Calculated properties

Formula, Symmetry, Method, Result
cubic Ba₂MnTaS₆, #225, r2SCAN, mean Bader charge (Ba) 1.55 e; mean Bader charge (Mn) 1.36 e; mean Bader charge (Ta) 2.20 e; mean Bader charge (S) -1.11 e
monoclinic Y₂AuSi₂, #12, r2SCAN, energy of formation -0.9 eV per atom
CuCd2(PO4)2, P-1, r2SCAN+U, mean spins with what they induce (Cu) 1 μB
tetragonal Sr₂ZnGa, #123, r2SCAN, resistivity times mean free path along worst axis 18.2 ×10⁻¹⁶ Ω m²
charge-disproportionated calcium ferrate(IV), -, r2SCAN+U, mean Bader basin volume (Ca) 11.1 Å³; mean Bader basin volume (Fe) 6.7 Å³; mean Bader basin volume (O) 11.9 Å³
cubic Nb₃CoAl₂C, #227, r2SCAN, calculated band gap 0.0 eV
Li2BaZn2Si2, R-3m, r2SCAN, wavelength (dip in reflectance) 650 nm; reflectance (dip in reflectance) 33 %
orthorhombic CuInGa₂, #63, r2SCAN, quadrupole coupling size (In) 171 MHz; highest NQR line (In) 26.4 MHz; field gradient Vzz (Ga) 1.74 ×10²¹ V/m²; field gradient's asymmetry (Ga) 0.70; quadrupole coupling size (Ga) 7.18 MHz; highest NQR line (Ga) 3.88 MHz
Rb2Mo2O7, Ama2, r2SCAN, elastic constant (C11) 52.1 GPa; elastic constant (C12) 17.0 GPa; elastic constant (C13) 19.6 GPa; elastic constant (C22) 48.8 GPa; elastic constant (C23) 19.1 GPa; elastic constant (C33) 40.5 GPa
tetragonal CeMnPuO₆, #102, r2SCAN+U, mean Bader charge (Ce) 2.41 e; mean Bader charge (Mn) 1.88 e; mean Bader charge (Pu) 2.60 e; mean Bader charge (O) -1.15 e
Sc3TeSe2, Immm, r2SCAN, elastic constant (C11) 127 GPa; elastic constant (C12) 25.0 GPa; elastic constant (C13) 81.5 GPa; elastic constant (C22) 186 GPa; elastic constant (C23) 26.1 GPa; elastic constant (C33) 131 GPa
scheelite-type lanthanum orthoarsenate, -, r2SCAN shifted to the HSE06 gap, refractive index at long wavelengths 1.87; electronic permittivity 3.49; refractive index at 589 nm 1.89; birefringence at long wavelengths 0.010; birefringence at 589 nm 0.011; Abbe number 53
monoclinic SrAgNiF₆, #14, r2SCAN+U, net moment 0.1 μB per atom
monoclinic BaCa₂CdBr₈, #10, r2SCAN+rVV10, distance to the next valence band 0.06 eV
monoclinic Rb₂LiNp₂S₆, #12, r2SCAN+rVV10, field gradient Vzz (Rb) -6.02 ×10²¹ V/m²; field gradient's asymmetry (Rb) 0.34; quadrupole coupling size (Rb) 19.4 MHz; highest NQR line (Rb) 9.89 MHz; field gradient Vzz (Li) 0.033 ×10²¹ V/m²; field gradient's asymmetry (Li) 0.21
monoclinic Y₃Pt₂Ga₄, #12, r2SCAN, colour CIELAB (L*) 78; colour CIELAB (a*) 1; colour CIELAB (b*) 6; colour CIELAB (C*) 6
rhombohedral Pb₂SbAt, #166, r2SCAN+rVV10, mean Bader charge (Pb) 0.60 e; mean Bader charge (Sb) -0.72 e; mean Bader charge (At) -0.48 e
triclinic Pd₄Au₅In, #2, r2SCAN, plasma frequency 5.75 eV; rms Fermi velocity 8.82 ×10⁵ m/s; resistivity times mean free path 13.6 ×10⁻¹⁶ Ω m²; lowest plasma frequency 5.34 eV; highest plasma frequency 6.41 eV; resistivity times mean free path along best axis 11.4 ×10⁻¹⁶ Ω m²
hexagonal BaRh₆As₄, #187, r2SCAN, states at the Fermi level per eV per atom of its element (Ba 5d) 0.23; states at the Fermi level per eV per atom of its element (Rh 4d) 0.61; states at the Fermi level per eV per atom of its element (As 4s) 0.028; states at the Fermi level per eV per atom of its element (As 4p) 0.28
triclinic AgSnH₂F₈, #2, r2SCAN+rVV10 shifted to the HSE06 gap, refractive index at long wavelengths 1.54; electronic permittivity 2.37; refractive index at 589 nm 1.57; birefringence at long wavelengths 0.184; birefringence at 589 nm 0.214; Abbe number 24
orthorhombic ScRhIr₂B₂, #65, r2SCAN, plasma frequency 3.82 eV; rms Fermi velocity 5.58 ×10⁵ m/s; resistivity times mean free path 20.4 ×10⁻¹⁶ Ω m²; lowest plasma frequency 3.60 eV; highest plasma frequency 4.16 eV; resistivity times mean free path along best axis 15.0 ×10⁻¹⁶ Ω m²
Rh5Zn4Al, P4/mmm, r2SCAN, width of hyperbolic range 0.00 eV; mean interband ε2 from 800 to 2500 nm 16
trigonal Ni₂InTe₃, #164, r2SCAN+rVV10, states at the Fermi level 0.40 per eV per atom
orthorhombic Al₃Te₃I, #62, r2SCAN+rVV10, energy of formation -0.5 eV per atom